{"formula": "V4Ni2P3 (vanadium nickel phosphide)", "sg": "Amm2", "xc": "HISS", "DOS within ~0.2 eV of E_F [states/eV per atom]": 0.392}
{"formula": "BaMg2Au", "sg": "R3m", "xc": "HSE", "DOS within ~0.2 eV of E_F [states/eV per atom]": 0.531, "average electron speed at the Fermi level [10⁵ m/s]": 5.988}
{"formula": "BaIrRhSi2 (barium iridium rhodium silicide)", "sg": "I-4m2", "case": "(100) slab, 4.1 Å film", "xc": "BEEF-vdW", "DOS within ~0.2 eV of E_F [states/eV per atom]": 0.517}
{"formula": "YMnAu4 intermetallic", "sg": "P4/mmm", "case": "(110) slab, 7.5 Å film", "xc": "HSE", "DOS within ~0.2 eV of E_F [states/eV per atom]": 0.405, "largest single-site spin moment (m_max) [μ_B]": 4.619}
{"formula": "Ta2Ru3Al intermetallic", "sg": "P4/mmm", "case": "(101) slab, 5.9 Å film", "xc": "HSE", "DOS within ~0.2 eV of E_F [states/eV per atom]": 0.507}
{"formula": "ZrAuGa intermetallic", "sg": "P-6m2", "case": "(11-20) slab, 4.3 Å film", "xc": "optB88-vdW", "DOS within ~0.2 eV of E_F [states/eV per atom]": 1.276}
{"formula": "Ca5RhPd4", "sg": "P4/mmm", "case": "(110) surface, 9.9 Å film", "xc": "rev-vdW-DF2", "DOS within ~0.2 eV of E_F [states/eV per atom]": 0.409}
{"formula": "CaNiSi2 (calcium nickel silicide)", "case": "(11-20) surface slab, about 8 Å thick (on the ordered crystal's own axes), with Ba for the outermost Ca", "xc": "GGA-PBEsol", "DOS within ~0.2 eV of E_F [states/eV per atom]": 0.484}
{"formula": "V7Rh intermetallic", "sg": "I4/mmm", "case": "(100) slab, 4.2 Å film", "xc": "HSE", "DOS within ~0.2 eV of E_F [states/eV per atom]": 1.089}
{"formula": "Fe6Co5Ni", "case": "(10-10) film, about 10 Å thick ({211} on the underlying cubic axes), with Pt for the outermost Fe", "xc": "BEEF-vdW", "DOS within ~0.2 eV of E_F [states/eV per atom]": 0.862, "electron spin polarization in an energy window around E_F [%]": -67.40, "largest single-site spin moment (m_max) [μ_B]": 2.838}
{"formula": "TiMoSe4 (titanium molybdenum selenide)", "sg": "C2/m", "case": "atomically thin sheet, 1 layer", "xc": "r2SCAN+rVV10", "DOS within ~0.2 eV of E_F [states/eV per atom]": 0.545}
{"formula": "Fe2Pd7 intermetallic", "sg": "Fmmm", "xc": "HSE", "DOS within ~0.2 eV of E_F [states/eV per atom]": 0.318, "electron spin polarization in an energy window around E_F [%]": -37.34, "largest single-site spin moment (m_max) [μ_B]": 3.810}
{"formula": "TiGe (titanium germanide)", "sg": "Cmcm", "case": "(001) slab, 16.5 Å film", "xc": "vdW-DF2", "DOS within ~0.2 eV of E_F [states/eV per atom]": 0.590}
{"formula": "Hf2TlC (hafnium thallium carbide)", "sg": "P6_3/mmc", "case": "(10-10) slab, 8.6 Å film", "xc": "r²SCAN", "DOS within ~0.2 eV of E_F [states/eV per atom]": 0.488}
{"formula": "GdHg intermetallic", "sg": "Pm-3m", "xc": "HSE", "DOS within ~0.2 eV of E_F [states/eV per atom]": 0.556, "electron spin polarization in an energy window around E_F [%]": 17.77, "largest single-site spin moment (m_max) [μ_B]": 7.436}
{"formula": "BaCd intermetallic", "sg": "Pm-3m", "xc": "TASK", "DOS within ~0.2 eV of E_F [states/eV per atom]": 0.698, "average electron speed at the Fermi level [10⁵ m/s]": 6.721}
{"formula": "Y2PdAuAl4 intermetallic", "sg": "Amm2", "case": "(010) slab, 8.7 Å film", "xc": "HSE", "DOS within ~0.2 eV of E_F [states/eV per atom]": 0.386}
{"formula": "Y6AuAg5 intermetallic", "sg": "P2/m", "case": "(001) slab, 15.2 Å film", "xc": "GGA-PBEsol", "DOS within ~0.2 eV of E_F [states/eV per atom]": 0.807}
{"formula": "Pt2Zn4AlSi (platinum zinc aluminum silicide)", "case": "(11-20) surface slab, about 10 Å thick (on the ordered crystal's own axes), with Rh for the outermost Pt", "xc": "r²SCAN", "DOS within ~0.2 eV of E_F [states/eV per atom]": 0.335}
{"formula": "TiPt2Al4", "sg": "R-3m", "xc": "GGA-PBEsol", "DOS within ~0.2 eV of E_F [states/eV per atom]": 0.584, "electron spin polarization in an energy window around E_F [%]": 53.48, "G_VRH [GPa]": 68.27, "Hill-averaged Young's modulus [GPa]": 178.6, "elastic stiffness coefficient c11 [GPa]": 267.4, "elastic stiffness coefficient c12 [GPa]": 124.2}
{"formula": "Ta6VFe intermetallic", "sg": "I4/mmm", "case": "(100) slab, 6.7 Å film", "xc": "r²SCAN", "remark": "doubtful", "DOS within ~0.2 eV of E_F [states/eV per atom]": 1.206}
{"formula": "NbW2Mo4 intermetallic", "sg": "I4mm", "xc": "GGA-PBEsol", "DOS within ~0.2 eV of E_F [states/eV per atom]": 0.426, "G_VRH [GPa]": 127.0, "Hill-averaged Young's modulus [GPa]": 330.5, "elastic stiffness coefficient c11 [GPa]": 492.1, "elastic stiffness coefficient c12 [GPa]": 170.0, "elastic stiffness coefficient c13 [GPa]": 171.1}
{"formula": "ScIBr", "sg": "P21/m", "case": "sheet, 3 layers", "xc": "mBEEF", "remark": "doubtful: the cells may differ in a second way, such as a distortion that only some of them made, so their differences needn't come from the stated change", "DOS within ~0.2 eV of E_F [states/eV per atom]": 0.723}
{"formula": "LaRuZn intermetallic", "case": "(10-10) surface slab, about 12 Å thick (on the ordered crystal's own axes)", "xc": "HSE", "DOS within ~0.2 eV of E_F [states/eV per atom]": 0.466}
{"formula": "TiCo5", "sg": "Cmmm", "case": "(100) surface, 5.2 Å film", "xc": "GGA-PBEsol", "remark": "doubtful", "DOS within ~0.2 eV of E_F [states/eV per atom]": 1.479, "electron spin polarization in an energy window around E_F [%]": -62.43, "largest single-site spin moment (m_max) [μ_B]": 1.717}
{"formula": "Ti4W intermetallic", "sg": "P2_1/m", "xc": "HSE12s", "DOS within ~0.2 eV of E_F [states/eV per atom]": 0.704}
{"formula": "BaIrO3 (barium iridium oxide)", "sg": "P6_3mc", "case": "(10-10) slab, 19.8 Å film", "xc": "r²SCAN", "DOS within ~0.2 eV of E_F [states/eV per atom]": 0.471}
{"formula": "Ti3Al7 intermetallic", "sg": "C2/m", "case": "(110) slab, 7.5 Å film", "xc": "SCAN+rVV10", "DOS within ~0.2 eV of E_F [states/eV per atom]": 0.466}
{"formula": "Ca2PdAu intermetallic", "sg": "P2_1/m", "case": "(010) slab, 6.7 Å film", "xc": "MS0", "DOS within ~0.2 eV of E_F [states/eV per atom]": 0.558}
{"formula": "Zr2PtNi2 intermetallic", "sg": "P4/mbm", "case": "(100) slab, 3.4 Å film", "xc": "HSE", "remark": "doubtful", "DOS within ~0.2 eV of E_F [states/eV per atom]": 0.683}
{"formula": "BaMgPdAl intermetallic", "sg": "R3m", "xc": "GGA-PBEsol", "DOS within ~0.2 eV of E_F [states/eV per atom]": 0.827, "average electron speed at the Fermi level [10⁵ m/s]": 4.220, "G_VRH [GPa]": 16.41, "Hill-averaged Young's modulus [GPa]": 43.22, "elastic stiffness coefficient c11 [GPa]": 86.50, "elastic stiffness coefficient c12 [GPa]": 33.19}
{"formula": "Sr2LaAg6 intermetallic", "case": "(10-10) surface slab, about 14 Å thick ({11-20} on the underlying hexagonal axes), with Au for the outermost Ag", "xc": "GGA-PBEsol", "remark": "doubtful", "DOS within ~0.2 eV of E_F [states/eV per atom]": 0.487}